First-principles data

[LDA+U] SrV2PdS8 (space group P-3) (remark: without LO-TO splitting): top optical phonon = 528 cm-1